Calculated properties

SiO2 on Si0.5Ge0.5(001) strained to Si, Si dangling bond (backed by two Si and one Ge, a centre of the Pb family) near the interface, 0.9 Å into the Si0.5Ge0.5 from interface 1, total charge 0, reaction: Si• + HF → Si-F + H | LC-ωPBE (remark: one path at one site in one model; the released atom ends up bonded, not free; an end point may not be fully relaxed; the path dips below its end; not checked against measurements) | reaction energy ΔEr (EFS − EIS): -0.01 eV
a free-standing (100) film of 8 cation layers cut from rock salt (Fm-3m) GaN, 2×2 cell, with 3 H2O taken up on each face per 36 Å² cell | r2SCAN+rVV10 (remark: this method missed its lab check; it may have no barrier to the lower form; only metastable) | specific surface energy (mean of both faces, relative to the crystal and free H2O at 0 K): -1.13 J/m² | energy of adsorption on the initially bare film, per H2O (negative when energetically favoured): -1.871 eV
Zn-doped GaP (F-43m, 3.9×10²⁰ cm⁻³, 1.56% of Ga sites substituted), periodic dopants in charge state q = 0, undoped lattice parameters from r2SCAN, w/o SOC | r2SCAN meta-GGA (remark: the same calculation in HSE06 missed its lab check) | calculated dopant-induced band-gap change ΔEg between host-derived band edges: -0.026 eV
amorphous In2O3, O atom (bonded to 3 In at 2.05 to 2.17 Å), defect-free, melt-quenched sample 5 | LAK on r2SCAN geometries (remark: such values missed their lab check; a learned potential made the glass) | C_Q (e²qQ/h) of ¹⁷O: 4.84 MHz
rhodium aluminide in No. 221, vacancy-mediated migration of nickel, replacing rhodium, with a rhodium-site vacancy as its partner | RPBE on r2SCAN geometries (remark: the same calculation in r2SCAN missed its lab check; an upper bound) | Q at fixed vacancy concentration: 3.05 eV
amorphous Ta2O5 with 4.7 OH groups/nm², C atom (in C4H12N2Ti; bonded to 3 H and N; one of 4 alike) of the adsorbed product of the step O-H* + O-Ti(NMe2)3* → (O)2Ti(NMe2)2* + HNMe2 (earlier: Ti(NMe2)4 binds at O-H and loses NMe2 as HNMe2), surface coverage 0.79 nm⁻² | r2SCAN on r2SCAN+rVV10 geometries (remark: one small patch, and a learned potential made the glass; the surface is metastable, as it has a lower form; the product may have lower forms) | ground-state partial charge on C from Bader analysis: 0.32 e | Bader charge on core-ionised C, counting the hole's positive charge: -0.77 e | adsorbate Bader electron gain in the core-hole state (overstates charge transfer): 0.15 | peak-to-peak variation of the initial-state carbon 1s shift among like atoms: 0.16 eV
corundum (alumina), hafnium–vacancy defect pair (HfAl–VO), charge -1, spin 1, about C1 symmetry, nucleus: Al with 5 O at 1.88 to 2.02 Å, 3.02 Å from the atom with the most spin | r2SCAN on HSE06 geometries (remark: the ground state is unsure) | aluminum-27 nuclear quadrupole coupling eQV_zz/h: -5.70 MHz | Voronoi atomic spin population ρ: 0.092 electrons
amorphous In-Ga-O (In:Ga = 3:1) containing one interstitial O2 molecule, void-adjacent site whose q = 0 configuration is triplet O2 with neither O metal-bound | HISS (remark: a learned potential made the glass; not checked against measurements, and a related check on crystals missed; one site in one model) | effective electron–electron correlation energy U: 0.34 eV
amorphous In-Ga-Zn-O (In:Ga:Zn = 3:2:1), Zn atom (with a share of the trapped electrons; neighbours O at 1.91, 2.01 and 2.17 Å; nearest metal Ga at 2.39 Å; 1.48 Å from the defect) at an O vacancy with one H 3.5 Å away (charge -1; as H on metal; the missing O was bonded to 1 Ga and 3 Zn; the metals nearest to the vacant site are Zn at 1.5 Å, Ga at 1.7 Å, Zn at 2.0 Å, In at 3.3 Å and Ga at 3.5 Å) | r2SCAN meta-GGA (remark: a learned potential made the glass; metals trap two of the electrons, and in HSE06 such forms are almost never as stable as charge +1) | increase in s-electron count within the atomic sphere relative to the same atom without the defect: 0.09
hafnium diboride in No. 191, Rh impurity, element-rich limits at μi = μi(pure element) or where a vacancy formation energy reaches zero, other compounds neglected | optB86b-vdW on r2SCAN geometries (remark: not checked against measurements; may not be converged with the cell's size; this route is in doubt) | activation energy for interstitial diffusion at equilibrium under Hf-rich conditions, referenced to the most stable site: 8.16 eV | activation energy for interstitial diffusion at equilibrium under B-rich conditions, referenced to the most stable site: 9.43 eV
amorphous In-Zn-O with In:Zn = 5:1, Zn atom (neighbours O at 1.99, 2.00 and 2.06 Å; H at 1.62 Å; nearest metal In at 3.13 Å; 1.62 Å from the defect) at an O vacancy holding one H (charge +1; as H on metal; the missing O was bonded to 2 In and 1 Zn; nearest metals Zn at 1.9 Å, In at 2.2 Å, In at 2.6 Å, Zn at 2.7 Å and In at 3.3 Å) | HSE06 ΔSCF on r2SCAN geometries (remark: not checked against measurements; a learned potential made the glass; includes a lasting rearrangement of the glass; without the cell's charged background, about 0.2 eV higher per unit of positive charge) | Zn 2p core-level binding energy shift relative to the Zn average in the defect-free film: 0.35 eV
wurtzite ZnO with substitutional Li on 4.17% of cations, charge-compensated by O vacancies on 2.08% of the O sublattice, fully relaxed Zn46Li2O47 supercell, one special quasi-random structure | DFT-LDA (remark: not checked against measurements) | thickness-extensional coupling factor squared, k_t²: 7.8 %
surface reaction WO2(ad) → WO(ad) + O(ad) on the Si termination of tetragonal WSi2(112) in the presence of preadsorbed Si (16.9 atoms per nm²), A = 1.24 nm² | r2SCAN+rVV10//rev-vdW-DF2 (remark: the same calculation in rev-vdW-DF2 missed its lab check on clean surfaces' barriers; the layer has a lower arrangement that the search missed; the surface itself rearranges) | transition-state energy referenced to the vapour-phase reactant: -5.46 eV | change in apparent activation energy relative to the clean surface, both measured from the gas phase: -0.60 eV
wurtzite AlN in P63mc, Be on Al's site next to Si on Al's site, charge 0, C1 symmetry, local vibrational mode: the highest of 2, mostly of atoms other than the defect's Si and Be, in a phonon gap | PBEsol at r2SCAN's lattice (remark: its lab check passed, but had no case like this) | harmonic frequency ω: 588 cm^-1
CoSi2(111) (bare, Si-Co-Si termination), surface Si atom (bonded to 3 Co and 3 Si, and to F of the adsorbate; 0.1 Å below the adsorbate-free surface's top heavy atom) beside intact adsorbed MoF6, surface coverage 0.91 nm⁻² | PBEsol ΔSCF on r2SCAN+rVV10 geometries (remark: its lab check passed, but had no case like this; partly dissociated, with a bond stretched by over 18%; at best metastable, as a reacted form is lower) | Si 2p3/2 BE (vs. EF, one-point calibration to experiment): 100.13 eV | ΔEB(Si 2p3/2) relative to the substrate line: 0.56 eV
a parallel bilayer of WSi2N4 sliding from AbBcBbA BcCaCcB to AbBcBbA CaAbAaC stacking, at +4% biaxial strain, sites lettered from the bottom, anions in capitals | rev-vdW-DF2 (remark: the same calculation in r2SCAN+rVV10 missed its lab check) | shear domain wall width (Frenkel-Kontorova model): 6.29 nm